crystal, symmetry, system, method, remark, result
Si2GeO6, C2, +0.75% (001) biaxial strain, rigid-ion Morse (force field), -, total energy per atom referenced to zero strain 0.335 meV atom⁻¹; average of the two in-plane principal stresses (tension taken as positive) 0.527 GPa
Hg4S3Te, I-42m, +2.4% biaxial strain in the (001) plane, PET-MAD-S 1.6 (machine-learned potential), -, total energy per atom referenced to zero strain 3.346 meV atom⁻¹; average of the two in-plane principal stresses (tension taken as positive) 0.805 GPa
intermetallic W2Mo, P-3m1, +1.5% (0001) biaxial strain, EAM (force field), -, total energy per atom referenced to zero strain 11.42 meV atom⁻¹; average of the two in-plane principal stresses (tension taken as positive) 7.586 GPa
CuAu-ordered GaAlN2, -, -2% (001) biaxial strain, MACE-MPA-0+D3(BJ) (machine-learned potential), -, total energy per atom referenced to zero strain 7.200 meV atom⁻¹; average of the two in-plane principal stresses (tension taken as positive) -5.398 GPa
intermetallic W5Mo2, Fmmm, +1.5% (100) biaxial strain, SevenNet-0 (machine-learned potential), -, total energy per atom referenced to zero strain 5.721 meV atom⁻¹; average of the two in-plane principal stresses (tension taken as positive) 3.690 GPa
titanium tungsten nitride TiWN2, P-6m2, "(0001)-plane biaxial strain: +2%, cell clamped out of plane", SevenNet-l3i5 (machine-learned potential), doubtful: it relaxed to a cell whose proportions differ from the given one's by over 8%, total energy per atom referenced to zero strain 15.46 meV atom⁻¹; average of the two in-plane principal stresses (tension taken as positive) 12.46 GPa
In2BAlN4, I-4, +2% (001) biaxial strain, PBEsol, -, total energy per atom referenced to zero strain 6.215 meV atom⁻¹; average of the two in-plane principal stresses (tension taken as positive) 4.437 GPa
InGa5Te5Se, -, "2D form, ε_biax = +2.25% in plane", PBE, -, "total energy per atom referenced to zero strain 5.925 meV atom⁻¹; average in-plane stress σ_2D (+ tensile, − compressive) 1.057 N/m"
barium antimonide BaSb2, P21/m, +2.4% strain applied along the [001] axis, PBE, -, total energy per atom referenced to zero strain 1.442 meV atom⁻¹; stress along the uniaxial loading direction (positive for tension) 0.547 GPa
tungsten molybdenum nitride WMoN2, C2/m, +0.5% strain applied along the [010] axis, PBE, -, total energy per atom referenced to zero strain 0.308 meV atom⁻¹; stress along the uniaxial loading direction (positive for tension) 2.519 GPa
potassium tantalum niobium oxide K2TaNbO6, Pm, -4.5% (001) biaxial strain, PET-MAD-S 1.6+D3(BJ) (machine-learned potential), -, total energy per atom referenced to zero strain 44.88 meV atom⁻¹; average of the two in-plane principal stresses (tension taken as positive) -9.537 GPa
Ca2NI, R-3m, "-3% uniaxial strain along [11-20], other dimensions held", PBEsol+D3(BJ), -, total energy per atom referenced to zero strain 8.694 meV atom⁻¹; stress along the uniaxial loading direction (positive for tension) -4.540 GPa
Mg2SnGeO6, R3, sheared by +1.5% between the [0001] and [11-20] axes, RPBE+D3, doubtful: it includes the strain energy of another functional's geometry, total energy per atom referenced to zero strain 0.543 meV atom⁻¹
Ni8SiGe7, Pm, "(001)-plane biaxial strain: +2.4%, cell clamped out of plane", PBEsol, -, total energy per atom referenced to zero strain 16.01 meV atom⁻¹; average of the two in-plane principal stresses (tension taken as positive) 8.031 GPa
GeSi7, Amm2, +0.5% strain applied along the [001] axis, GFN1-xTB (tight binding), -, total energy per atom referenced to zero strain 0.146 meV atom⁻¹; stress along the uniaxial loading direction (positive for tension) 0.429 GPa
InGaAsSb, Pmm2, +2.4% strain applied along the [100] axis, PBEsol, -, total energy per atom referenced to zero strain 3.555 meV atom⁻¹; stress along the uniaxial loading direction (positive for tension) 1.611 GPa
ZnSnO3 (zinc tin trioxide), R3m, +1.2% (0001) biaxial strain, rev-vdW-DF2, -, total energy per atom referenced to zero strain 1.792 meV atom⁻¹; average of the two in-plane principal stresses (tension taken as positive) 2.162 GPa
B2 RuAl, Pm-3m, "+2.4% biaxial strain in the (001) plane, other dimensions held", PBEsol, doubtful, total energy per atom referenced to zero strain 21.89 meV atom⁻¹
ruthenium nickel silicide RuNi3Si4, Pm, -0.5% (001) biaxial strain, CHGNet 0.3.0 (machine-learned potential), -, total energy per atom referenced to zero strain 0.201 meV atom⁻¹; average of the two in-plane principal stresses (tension taken as positive) -0.428 GPa
Mo2Re2S5Se3, Cm, "+3.6% biaxial strain in the (100) plane, other dimensions held", PBE+D3(BJ), -, total energy per atom referenced to zero strain 24.37 meV atom⁻¹; average of the two in-plane principal stresses (tension taken as positive) 5.190 GPa
L10 MnGa, -, +1% (001) biaxial strain, MACE-MPA-0 (machine-learned potential), -, total energy per atom referenced to zero strain 1.037 meV atom⁻¹; average of the two in-plane principal stresses (tension taken as positive) 1.181 GPa
cobalt nickel silicide CoNiSi2, Pmn21, +3% (100) biaxial strain, SevenNet-l3i5 (machine-learned potential), doubtful: it relaxed to a cell whose proportions differ from the given one's by over 8%, total energy per atom referenced to zero strain 7.445 meV atom⁻¹; average of the two in-plane principal stresses (tension taken as positive) 3.930 GPa
indium selenide In6Se7, P21/m, -1.5% (100) biaxial strain, PBEsol, -, total energy per atom referenced to zero strain 2.591 meV atom⁻¹; average of the two in-plane principal stresses (tension taken as positive) -1.083 GPa
HfZrO4 (hafnium zirconate), Pc, +1% (010) biaxial strain, r2SCAN, -, total energy per atom referenced to zero strain 1.871 meV atom⁻¹; average of the two in-plane principal stresses (tension taken as positive) 2.653 GPa